- MgSb2O6 [P-31m]: r2SCAN meta-GGA density-of-states mass of the electrons 0.34 mₑ, density-of-states mass of the holes 10.94 mₑ, electrons' least distance to the next band, among the states near their edge 3.29 eV, electron mass in the lightest direction 0.32 mₑ, electron mass in the heaviest direction 0.40 mₑ, distance from the electrons' edge to the other spin's 0.00 eV
- orthorhombic InYTe3 [Ama2]: r2SCAN+rVV10 density-of-states mass of the electrons 0.48 mₑ, density-of-states mass of the holes 0.55 mₑ, electrons' least distance to the next band, among the states near their edge 0.00 eV, electron mass in the lightest direction 0.26 mₑ, electron mass in the heaviest direction 1.06 mₑ, distance from the electrons' edge to the other spin's 0.00 eV
- KTlBr4 [Pnna]: a calculation of effective masses (r2SCAN on HSE06's structure, without spin-orbit coupling) density-of-states mass of the electrons 0.59 mₑ, density-of-states mass of the holes 6.86 mₑ, mean hole mass 7.87 mₑ, electrons' least distance to the next band, among the states near their edge 0.15 eV, electron mass in the lightest direction 0.53 mₑ, electron mass in the heaviest direction 0.68 mₑ
- Sr3V2O8 [R-3m]: a calculation of effective masses (r2SCAN on HSE06's structure, without spin-orbit coupling) density-of-states mass of the electrons 4.90 mₑ, density-of-states mass of the holes 8.12 mₑ, mean hole mass 3.07 mₑ, electrons' least distance to the next band, among the states near their edge 0.25 eV, electron mass in the lightest direction 2.38 mₑ, electron mass in the heaviest direction 2.60 mₑ
- orthorhombic InCl2 [Pnna]: a calculation of effective masses (r2SCAN on HSE06's structure, without spin-orbit coupling) density-of-states mass of the electrons 1.78 mₑ, density-of-states mass of the holes 7.74 mₑ, mean hole mass 4.22 mₑ, electrons' least distance to the next band, among the states near their edge 0.10 eV, electron mass in the lightest direction 1.19 mₑ, electron mass in the heaviest direction 2.40 mₑ
- monoclinic In2ScCl5 [C2/c]: r2SCAN+rVV10 density-of-states mass of the electrons 3.43 mₑ, density-of-states mass of the holes 3.28 mₑ, electrons' least distance to the next band, among the states near their edge 0.07 eV, electron mass in the lightest direction 1.25 mₑ, electron mass in the heaviest direction 18.19 mₑ, distance from the electrons' edge to the other spin's 0.00 eV
- hexagonal InLuO3 [P63cm]: r2SCAN meta-GGA density-of-states mass of the electrons 0.35 mₑ, density-of-states mass of the holes 8.73 mₑ, electrons' least distance to the next band, among the states near their edge 1.02 eV, electron mass in the lightest direction 0.36 mₑ, electron mass in the heaviest direction 0.37 mₑ, distance from the electrons' edge to the other spin's 0.00 eV
- Zr(SO4)2 [Pnma]: r2SCAN+rVV10 density-of-states mass of the electrons 4.79 mₑ, density-of-states mass of the holes 6.73 mₑ, electrons' least distance to the next band, among the states near their edge 0.00 eV, electron mass in the lightest direction 0.70 mₑ, electron mass in the heaviest direction 27.54 mₑ, distance from the electrons' edge to the other spin's 0.00 eV
- Sn2Pr2O7 pyrochlore: r2SCAN meta-GGA density-of-states mass of the electrons 0.34 mₑ, density-of-states mass of the holes 4.48 mₑ, electrons' least distance to the next band, among the states near their edge 1.54 eV, electron mass in the lightest direction 0.35 mₑ, electron mass in the heaviest direction 0.35 mₑ, distance from the electrons' edge to the other spin's 0.00 eV
- Cu2InBSe4 [I-4]: r2SCAN+rVV10 density-of-states mass of the electrons 0.12 mₑ, density-of-states mass of the holes 2.95 mₑ, electrons' least distance to the next band, among the states near their edge 1.05 eV, electron mass in the lightest direction 0.12 mₑ, electron mass in the heaviest direction 0.15 mₑ, distance from the electrons' edge to the other spin's 0.00 eV
- monoclinic MoYN3 [C2/c]: r2SCAN+rVV10 density-of-states mass of the electrons 3.66 mₑ, density-of-states mass of the holes 1.21 mₑ, electrons' least distance to the next band, among the states near their edge 0.00 eV, electron mass in the lightest direction 1.05 mₑ, electron mass in the heaviest direction 4.51 mₑ, distance from the electrons' edge to the other spin's 0.00 eV
- rhombohedral InNaSe2 [R-3m]: r2SCAN+rVV10, without spin-orbit coupling, at 300 K density-of-states mass of the electrons 0.80 mₑ, density-of-states mass of the holes 4.08 mₑ
- tetragonal ordered Mg0.5Zn0.5S [I-42d]: r2SCAN+rVV10, without spin-orbit coupling, at 300 K density-of-states mass of the electrons 0.24 mₑ, density-of-states mass of the holes 2.94 mₑ
- BiIrSe [P213]: r2SCAN meta-GGA density-of-states mass of the electrons 1.38 mₑ, density-of-states mass of the holes 2.22 mₑ, electrons' least distance to the next band, among the states near their edge 0.00 eV, electron mass in the lightest direction 0.36 mₑ, electron mass in the heaviest direction 0.36 mₑ, distance from the electrons' edge to the other spin's 0.00 eV
- orthorhombic SnMgAsP [I212121]: r2SCAN meta-GGA density-of-states mass of the electrons 0.13 mₑ, density-of-states mass of the holes 0.89 mₑ, electrons' least distance to the next band, among the states near their edge 0.45 eV, electron mass in the lightest direction 0.14 mₑ, electron mass in the heaviest direction 0.14 mₑ, distance from the electrons' edge to the other spin's 0.00 eV
- orthorhombic RhBiO3 [Pnma]: r2SCAN meta-GGA density-of-states mass of the electrons 3.45 mₑ, density-of-states mass of the holes 4.59 mₑ, electrons' least distance to the next band, among the states near their edge 0.00 eV, electron mass in the lightest direction 1.35 mₑ, electron mass in the heaviest direction 3.97 mₑ, distance from the electrons' edge to the other spin's 0.00 eV
- Ba2In2Se5 [Pbca]: r2SCAN+rVV10 density-of-states mass of the electrons 0.28 mₑ, density-of-states mass of the holes 1.18 mₑ, electrons' least distance to the next band, among the states near their edge 0.32 eV, electron mass in the lightest direction 0.27 mₑ, electron mass in the heaviest direction 0.34 mₑ, distance from the electrons' edge to the other spin's 0.00 eV
- KSnO2 [P-1]: r2SCAN+rVV10 density-of-states mass of the electrons 1.11 mₑ, density-of-states mass of the holes 3.34 mₑ, electrons' least distance to the next band, among the states near their edge 0.08 eV, electron mass in the lightest direction 0.50 mₑ, electron mass in the heaviest direction 2.51 mₑ, distance from the electrons' edge to the other spin's 0.00 eV
- cubic ordered Mg0.25Hg0.75S [P-43m]: r2SCAN+rVV10 density-of-states mass of the electrons 0.11 mₑ, density-of-states mass of the holes 2.79 mₑ, electrons' least distance to the next band, among the states near their edge 2.47 eV, electron mass in the lightest direction 0.12 mₑ, electron mass in the heaviest direction 0.12 mₑ, distance from the electrons' edge to the other spin's 0.00 eV
- TiSn2O4 [P42/mbc]: r2SCAN+rVV10 density-of-states mass of the electrons 1.93 mₑ, density-of-states mass of the holes 2.77 mₑ, electrons' least distance to the next band, among the states near their edge 0.03 eV, electron mass in the lightest direction 1.06 mₑ, electron mass in the heaviest direction 3.73 mₑ, distance from the electrons' edge to the other spin's 0.00 eV
- monoclinic SnZrF6 [P2/c]: r2SCAN+rVV10 density-of-states mass of the electrons 2.21 mₑ, density-of-states mass of the holes 1.65 mₑ, electrons' least distance to the next band, among the states near their edge 0.19 eV, electron mass in the lightest direction 0.68 mₑ, electron mass in the heaviest direction 11.42 mₑ, distance from the electrons' edge to the other spin's 0.00 eV
- Hf3SnO8 [P2]: a calculation of effective masses (r2SCAN on HSE06's structure, without spin-orbit coupling) density-of-states mass of the electrons 1.15 mₑ, density-of-states mass of the holes 5.48 mₑ, mean hole mass 3.53 mₑ, electrons' least distance to the next band, among the states near their edge 1.04 eV, electron mass in the lightest direction 0.94 mₑ, electron mass in the heaviest direction 1.82 mₑ
- SrSiO3 [Pm-3m]: r2SCAN meta-GGA density-of-states mass of the electrons 0.34 mₑ, density-of-states mass of the holes 4.28 mₑ, electrons' least distance to the next band, among the states near their edge 2.62 eV, electron mass in the lightest direction 0.34 mₑ, electron mass in the heaviest direction 0.34 mₑ, distance from the electrons' edge to the other spin's 0.00 eV
- HgAs2O6 [P-31m]: r2SCAN meta-GGA density-of-states mass of the electrons 0.23 mₑ, density-of-states mass of the holes 6.98 mₑ, electrons' least distance to the next band, among the states near their edge 3.98 eV, electron mass in the lightest direction 0.23 mₑ, electron mass in the heaviest direction 0.24 mₑ, distance from the electrons' edge to the other spin's 0.00 eV